We ran SCAN+rVV10 on the (11-20) surface plane of RbCrSe2 (rubidium chromium selenide) (R3m, no. 160) (t_film = 5.7 Å) (remark: doubtful: it includes the strain energy of another functional's geometry) and found that its surface energy γ is 0.71 J m⁻². When the (110) surface of Ag2Cu3 (P4/nmm) (8.1 Å film) is calculated with PET-OMAD-S (machine-learned potential), the surface energy γ is 1.42 J m⁻². We ran HISS+SOC on the (110) surface plane of TiNbPdZn intermetallic (P4mm, no. 99) (t_film = 7.9 Å) (remark: doubtful: it includes the strain energy of another functional's geometry) and found that its surface energy γ is 1.85 J m⁻². We ran r²SCAN on the (001) surface plane of B1 Ca2 Cl1 N2 (Pnma, no. 62) (t_film = 13.4 Å) and found that its surface energy γ is 1.80 J m⁻². When the (10-10) surface plane of Fe4Co intermetallic (P-3m1, no. 164) (t_film = 8.4 Å) is calculated with MEAM (force field), the surface energy γ is 2.14 J m⁻². When the (10-10) surface plane of Be2Re intermetallic (P6_3/mmc, no. 194) (t_film = 3.8 Å) is calculated with PET-OMat-S (machine-learned potential), the surface energy γ is 3.47 J m⁻². We ran optB88-vdW on the (100) surface plane of okayamalite (Ca2B2SiO7) (t_film = 7.1 Å) (remark: doubtful: it includes the strain energy of another functional's geometry) and found that its surface energy γ is 1.08 J m⁻². We ran PET-OMat-S (machine-learned potential) on the (010) surface of La3Al4Ge2 (C2/m) (4.3 Å film) and found that its surface energy γ is 1.03 J m⁻². We ran vdW-DF-cx on the (100) surface plane of WPtNi intermetallic (I4mm, no. 107) (t_film = 4.1 Å) (remark: doubtful: it includes the strain energy of another functional's geometry) and found that its surface energy γ is 3.25 J m⁻². We ran r²SCAN on the (11-20) surface plane of H1 Rb1 S1 (R3m, no. 160) (t_film = 15.5 Å) and found that its surface energy γ is 0.21 J m⁻². We ran PET-MAD-S 1.6 (machine-learned potential) on the (100) surface plane of B1 N1 U1 (Cmcm, no. 63) (t_film = 7.1 Å) and found that its surface energy γ is 2.40 J m⁻². When the (11-20) surface plane of Ru2Co3Ni2 intermetallic (R3m, no. 160) (t_film = 5.1 Å) is calculated with r²SCAN, the surface energy γ is 2.46 J m⁻². We ran HSE on the (001) surface of Ta (Im-3m) (11.5 Å film) (remark: doubtful: it includes the strain energy of another functional's geometry) and found that its surface energy γ is 2.60 J m⁻². Experimentally, Ta (Im-3m) has a mean surface energy of 2.5 J/m² (solid-vapor, at the melting point). When the (11-20) surface plane of Ge4 Se4 Sn1 Te1 (R3m, no. 160) (t_film = 8.0 Å) is calculated with PET-MAD-S 1.6 (machine-learned potential), the surface energy γ is 0.29 J m⁻². When the (11-20) surface plane of SrCaSi4 (strontium calcium silicide) (P-3m1, no. 164) (t_film = 3.9 Å) is calculated with PET-OMat-S (machine-learned potential) (remark: doubtful), the surface energy γ is 0.76 J m⁻². We ran MEAM (force field) on the (001) surface plane of CrCo2 intermetallic (Cmcm, no. 63) (t_film = 3.9 Å) and found that its surface energy γ is 1.77 J m⁻².